Simulation summary

MoBr4* → MoBr3* + Br* on Mo(110) already carrying 10.7 × 10¹⁴ CO/cm², cell cross-section 1.12 nm^2 | harmonic transition-state theory on optB88-vdW//rev-vdW-DF2 (remark: the same calculation in rev-vdW-DF2 missed its lab check on clean surfaces' barriers; it may split as it lands; a ligand has nearly left the adsorbed molecule; may be too fast, as any rise to the separated fragments isn't counted) | log10(kf/s⁻¹) at 200 °C 8.2 | log10(kf/s⁻¹) at 300 °C 9.0 | log10(kf/s⁻¹) at 400 °C 9.5
reaction Ru(acac)3* → Ru(acac)2* + acac* on Al-terminated RuAl(100) precovered with 2.5 CH3 per nm², 1.61 nm² cell, acac: acetylacetonate | harmonic transition-state theory on optB88-vdW//rev-vdW-DF2 (remark: the same calculation in rev-vdW-DF2 missed its lab check on clean surfaces' barriers; DFT didn't follow the whole path; may be too fast, as any rise to the separated fragments isn't counted) | log10(kf/s⁻¹) at 200 °C 10.9 | log10(kf/s⁻¹) at 300 °C 11.2 | log10(kf/s⁻¹) at 400 °C 11.4
dissociation of adsorbed CH2C(O)CCHCHC into adsorbed CHC(O)CCHCHC and H on Pt(111) | harmonic transition-state theory on r2SCAN+rVV10//rev-vdW-DF2 (remark: the same calculation in rev-vdW-DF2 missed its lab check on barriers) | log10(kf/s⁻¹) at 200 °C 6.6 | log10(kf/s⁻¹) at 300 °C 7.8 | log10(kf/s⁻¹) at 400 °C 8.6 | log10 of the backward rate constant in site⁻¹ s⁻¹ at 300 °C and unit coverages 6.1
bimolecular surface step Co(tmeda)Cl2* + Si* → Co(tmeda)Cl* + SiCl* on Co(0001), tmeda: tetramethylethylenediamine | harmonic transition-state theory on r2SCAN+rVV10//rev-vdW-DF2 (remark: the same calculation in rev-vdW-DF2 missed its lab check on barriers; a bond is so stretched that an adsorbate may be little more than its pieces; close to its periodic image, so may depend on the cell's size; only an estimate, as no saddle converged; further bonds break past the saddle) | 200 °C forward rate constant per site at unit coverages, log10(k/s⁻¹) 6.2 | 300 °C forward rate constant per site at unit coverages, log10(k/s⁻¹) 7.4 | 400 °C forward rate constant per site at unit coverages, log10(k/s⁻¹) 8.3
reaction Rh(EtCp)(cod)* → Rh(cod)* + (EtCp)* on Rh(111) precovered with 5.7 NH per nm², 1.57 nm² cell, cod: 1,5-cyclooctadiene | harmonic transition-state theory on optB88-vdW//rev-vdW-DF2 (remark: the same calculation in rev-vdW-DF2 missed its lab check on clean surfaces' barriers; the saddle is mainly another motion than the bond's breaking; may be too fast, as any rise to the separated fragments isn't counted) | log10(kf/s⁻¹) at 200 °C 0.5 | log10(kf/s⁻¹) at 300 °C 2.7 | log10(kf/s⁻¹) at 400 °C 4.3
H elimination from adsorbed cyclo[C(CH2)CCHCHCH] to cyclo[C(CH)CCHCHCH]* and H* on the ZrSi2(021) surface terminated by Si (axes c < a < b) | harmonic transition-state theory on r2SCAN+rVV10//rev-vdW-DF2 (remark: the same calculation in rev-vdW-DF2 missed its lab check on barriers; the barrier may be far too high, as the path may not begin at the reactant's lowest pose) | log10(kf/s⁻¹) at 200 °C 3.5 | log10(kf/s⁻¹) at 300 °C 5.3 | log10(kf/s⁻¹) at 400 °C 6.7 | log10 of the backward rate constant in site⁻¹ s⁻¹ at 300 °C and unit coverages 0.9
reaction Hf(CH3)(NH3)Cp2* → Hf(CH3)Cp2* + NH3* on Hf/N-terminated HfN(100) | harmonic transition-state theory on rev-vdW-DF2 (remark: this method missed its lab check on barriers) | log10(kf/s⁻¹) at 200 °C 8.4 | log10(kf/s⁻¹) at 300 °C 9.3 | log10(kf/s⁻¹) at 400 °C 10.0 | log10 of the backward rate constant in site⁻¹ s⁻¹ at 300 °C and unit coverages -1.9
the reaction NH3* + F* → NH2* + HF* on Al-terminated D023-ZrAl3(110) | harmonic transition-state theory on optB88-vdW//rev-vdW-DF2 (remark: the same calculation in rev-vdW-DF2 missed its lab check on barriers; a lower minimum lies just before the saddle) | 200 °C forward rate constant per site at unit coverages, log10(k/s⁻¹) -4.3 | 300 °C forward rate constant per site at unit coverages, log10(k/s⁻¹) -1.4 | 400 °C forward rate constant per site at unit coverages, log10(k/s⁻¹) 0.6
Ir(CH2CHCH2)(CO)3* → Ir(CH2CCH2)(CO)3* + H* on Ir(111) already carrying 3.1 × 10¹⁴ CH2CHCH2/cm², cell cross-section 1.61 nm^2 | harmonic transition-state theory on r2SCAN+rVV10//rev-vdW-DF2 (remark: the same calculation in rev-vdW-DF2 missed its lab check on clean surfaces' barriers; a bond is so stretched that an adsorbate may be little more than its pieces; a ligand is bound by another atom than usual; the barrier may be far too high, as the path may not begin at the reactant's lowest pose; may be too fast, as any rise to the separated fragments isn't counted) | log10(kf/s⁻¹) at 200 °C 10.7 | log10(kf/s⁻¹) at 300 °C 11.1 | log10(kf/s⁻¹) at 400 °C 11.5
fragmentation of surface-bound Mo(NH2)(CO)4 into surface-bound Mo(NH2)(CO)3 and CO on the (001) face of beta-Mo2N terminated by molybdenum and nitrogen | harmonic transition-state theory on optB88-vdW//rev-vdW-DF2 (remark: the same calculation in rev-vdW-DF2 missed its lab check on barriers; a ligand is bound by another atom than usual; the barrier may be far too high, as the path may not begin at the reactant's lowest pose) | log10(kf/s⁻¹) at 200 °C 8.5 | log10(kf/s⁻¹) at 300 °C 9.4 | log10(kf/s⁻¹) at 400 °C 10.1
the reaction PH3* → PH2* + H* on Al/Cu-terminated η2-CuAl(001) (axes b < c < a) | harmonic transition-state theory on rev-vdW-DF2 (remark: this method missed its lab check on barriers) | log10(kf/s⁻¹) at 200 °C 8.0 | log10(kf/s⁻¹) at 300 °C 8.8 | log10(kf/s⁻¹) at 400 °C 9.3 | log10 of the backward rate constant in site⁻¹ s⁻¹ at 300 °C and unit coverages 2.4 | log10 of the reactive sticking coefficient at 300 °C -1.0
the reaction Al(acac)(CH3)2* → Al(acac)(CH3)* + CH3* on Ru(10-11), acac: acetylacetonate | harmonic transition-state theory on r2SCAN+rVV10//rev-vdW-DF2 (remark: the same calculation in rev-vdW-DF2 missed its lab check on barriers) | log10(kf/s⁻¹) at 200 °C 11.8 | log10(kf/s⁻¹) at 300 °C 12.0 | log10(kf/s⁻¹) at 400 °C 12.1 | log10 of the backward rate constant in site⁻¹ s⁻¹ at 300 °C and unit coverages 5.9 | log10 of the reactive sticking coefficient at 300 °C 0.0
RuCl4(ads) → RuCl3(ads) + Cl(ads) over Si-precovered (14.4 per nm²) Ru/Si-terminated RuSi(110) of the CsCl type, cell cross-section 0.97 nm^2 | harmonic transition-state theory on RPBE//rev-vdW-DF2 (remark: no saddle was found on the path; further bonds break past the saddle) | log10(kf/s⁻¹) at 200 °C -13.6 | log10(kf/s⁻¹) at 300 °C -8.6 | log10(kf/s⁻¹) at 400 °C -5.0 | log10 of the reactive sticking coefficient at 300 °C -5.2
reaction Ni(iPr-dad)2* → Ni(CH3CH(CH3)NCHCHNC(CH3)CH3)(iPr-dad)* + H* on Ni/Si-terminated NiSi(111) precovered with 2.6 H per nm², 1.54 nm² cell, iPr-dad: 1,4-diisopropyl-1,4-diazabutadiene | harmonic transition-state theory on RPBE//rev-vdW-DF2 (remark: may be too fast, as any rise to the separated fragments isn't counted; the reactant is unbound in this method, so this means little) | log10(kf/s⁻¹) at 200 °C 8.2 | log10(kf/s⁻¹) at 300 °C 8.9 | log10(kf/s⁻¹) at 400 °C 9.5
the reaction SiH3Br* → SiH3* + Br* on Mo/Si-terminated tetragonal MoSi2(110) | harmonic transition-state theory on optB88-vdW//rev-vdW-DF2 (remark: the same calculation in rev-vdW-DF2 missed its lab check on barriers; it probably has a faster way to split) | log10(kf/s⁻¹) at 200 °C 11.8 | log10(kf/s⁻¹) at 300 °C 11.9 | log10(kf/s⁻¹) at 400 °C 12.0 | log10 of the backward rate constant in site⁻¹ s⁻¹ at 300 °C and unit coverages 10.2 | log10 of the reactive sticking coefficient at 300 °C 0.0
AlCl_ads + H_ads → Al_ads + HCl_ads on aluminum-terminated Ni2Al3(10-11) | harmonic transition-state theory on rev-vdW-DF2 (remark: this method missed its lab check on barriers; probably too high; only an estimate, as no saddle converged) | 200 °C forward rate constant per site at unit coverages, log10(k/s⁻¹) -10.4 | 300 °C forward rate constant per site at unit coverages, log10(k/s⁻¹) -6.0 | 400 °C forward rate constant per site at unit coverages, log10(k/s⁻¹) -2.9 | log10 of the backward rate constant in site⁻¹ s⁻¹ at 300 °C and unit coverages 9.8
AlCl3* → AlCl2* + Cl* on Al/Ni-terminated NiAl(110) with 1.2 iPr-dad per nm², 1.64 nm² cell, iPr-dad: 1,4-diisopropyl-1,4-diazabutadiene | harmonic transition-state theory on rev-vdW-DF2 (remark: this method missed its lab check on clean surfaces' barriers; may be too fast, as any rise to the separated fragments isn't counted) | log10(kf/s⁻¹) at 200 °C 9.6 | log10(kf/s⁻¹) at 300 °C 10.2 | log10(kf/s⁻¹) at 400 °C 10.6 | log10 of the reactive sticking probability at 300 °C, assuming no blocking by the layer 0.0
elementary step SiICH3* → SiCH3* + I* at the Si/Ti-terminated (0001) surface of Ti5Si3 | harmonic transition-state theory on optB88-vdW//rev-vdW-DF2 (remark: the same calculation in rev-vdW-DF2 missed its lab check on barriers; the program warned about an electronic state; the saddle is mainly another motion than the bond's breaking) | log10(kf/s⁻¹) at 200 °C 5.4 | log10(kf/s⁻¹) at 300 °C 6.7 | log10(kf/s⁻¹) at 400 °C 7.6 | log10 of the backward rate constant in site⁻¹ s⁻¹ at 300 °C and unit coverages -2.4
the reaction Al(C2H5)2(EtCp)* → Al(C2H5)2* + (EtCp)* on Al/Ir-terminated IrAl(110) | harmonic transition-state theory on optB88-vdW//rev-vdW-DF2 (remark: the same calculation in rev-vdW-DF2 missed its lab check on barriers; an adsorbate's ring lies on the surface, and has nearly left its metal) | log10(kf/s⁻¹) at 200 °C 6.5 | log10(kf/s⁻¹) at 300 °C 7.8 | log10(kf/s⁻¹) at 400 °C 8.6
reaction Zn(iPr-amd)(C2H5)* → Zn(iPr-amd)* + C2H5* on Cu(111), iPr-amd: N,N'-diisopropylacetamidinate | harmonic transition-state theory on r2SCAN+rVV10//rev-vdW-DF2 (remark: the same calculation in rev-vdW-DF2 missed its lab check on barriers) | log10(kf/s⁻¹) at 200 °C 5.2 | log10(kf/s⁻¹) at 300 °C 6.5 | log10(kf/s⁻¹) at 400 °C 7.4 | log10 of the backward rate constant in site⁻¹ s⁻¹ at 300 °C and unit coverages 4.1 | log10 of the reactive sticking coefficient at 300 °C 0.0
SiH4(ads) → SiH3(ads) + H(ads) on Si-terminated TaSi2(10-12), CH3O-precovered at 7.9 nm⁻², cell cross-section 1.53 nm^2 | harmonic transition-state theory on r2SCAN+rVV10//rev-vdW-DF2 (remark: the same calculation in rev-vdW-DF2 missed its lab check on clean surfaces' barriers; the surface itself rearranges; the layer rearranges into a lower form than its reference; an adsorbed state may be short-lived; it may split as it lands; the layer has a lower arrangement that the search missed; counts from the reactant's rearranged layer; the top may be too high, as its layer is in a higher form than the reactant's; the search may have missed a lower arrangement of the layer; may include a further rebuilding of the surface) | log10(kf/s⁻¹) at 200 °C 9.5 | log10(kf/s⁻¹) at 300 °C 9.6 | log10(kf/s⁻¹) at 400 °C 9.7
reaction HI* → H* + I* on Ni-terminated δ-Ni2Si(100) (axes b < a < c) precovered with 6.7 I per nm², cell cross-section 1.05 nm^2 | harmonic transition-state theory on r2SCAN+rVV10//rev-vdW-DF2 (remark: the same calculation in rev-vdW-DF2 missed its lab check on clean surfaces' barriers; the barrier may be too high, as the path starts above the reactants' lowest state; the saddle is mainly another motion than the bond's breaking) | log10(kf/s⁻¹) at 200 °C 12.0 | log10(kf/s⁻¹) at 300 °C 12.1 | log10(kf/s⁻¹) at 400 °C 12.2 | log10 of the backward rate constant in site⁻¹ s⁻¹ at 300 °C and unit coverages 3.6
elementary step Si3H8* → SiH3SiH2* + SiH3* on the Si-terminated C54-TiSi2(111) slab bearing 4.4 CH3CH(CH3)O species per nm², cell cross-section 1.36 nm^2 | harmonic transition-state theory on RPBE//rev-vdW-DF2 (remark: the surface itself rearranges; the layer rearranges into a lower form than its reference; an adsorbed state may be short-lived; it may split as it lands; the layer has a lower arrangement that the search missed; the saddle has no imaginary mode on a rigid slab; counts from the reactant's rearranged layer; the top may be too high, as its layer is in a higher form than the reactant's; the search may have missed a lower arrangement of the layer; the reactant is unbound in this method, so this means little) | log10(kf/s⁻¹) at 200 °C -32.8 | log10(kf/s⁻¹) at 300 °C -25.6 | log10(kf/s⁻¹) at 400 °C -20.6
Al(CH3)2Cl* splitting into Al(CH3)Cl* and CH3* on the (001) facet of θ-CuAl2, Al-terminated, with 2.2 dmap ligands per nm² preadsorbed, 1.83 nm² cell, dmap: 1-dimethylamino-2-propoxide | harmonic transition-state theory on rev-vdW-DF2 (remark: this method missed its lab check on clean surfaces' barriers; the surface itself rearranges; the layer rearranges into a higher form than its reference, and a lower one may exist; getting through the layer probably has a higher barrier; may be too fast, as any rise to the separated fragments isn't counted) | log10(kf/s⁻¹) at 200 °C 5.1 | log10(kf/s⁻¹) at 300 °C 6.5 | log10(kf/s⁻¹) at 400 °C 7.4 | log10 of the reactive sticking probability at 300 °C, assuming no blocking by the layer -0.7
reaction CoCp(CO)2* → CoCp(CO)* + CO* on Si-terminated CoSi2(111) precovered with 6.1 I per nm², cell cross-section 1.49 nm^2 | harmonic transition-state theory on RPBE//rev-vdW-DF2 (remark: the layer rearranges into a higher form than its reference, and a lower one may exist; the search may have missed a lower arrangement of the layer; may be too fast, as any rise to the separated fragments isn't counted; the reactant is unbound in this method, so this means little) | log10(kf/s⁻¹) at 200 °C -29.4 | log10(kf/s⁻¹) at 300 °C -22.6 | log10(kf/s⁻¹) at 400 °C -17.8
reaction TiBr4* → TiBr3* + Br* on Al-terminated γ-TiAl(110) precovered with 17.5 Al per nm², cell cross-section 1.37 nm^2 | harmonic transition-state theory on optB88-vdW//rev-vdW-DF2 (remark: the same calculation in rev-vdW-DF2 missed its lab check on clean surfaces' barriers; may be too fast, as any rise to the separated fragments isn't counted) | log10(kf/s⁻¹) at 200 °C 11.3 | log10(kf/s⁻¹) at 300 °C 11.5 | log10(kf/s⁻¹) at 400 °C 11.7 | log10 of the reactive sticking coefficient at 300 °C 0.0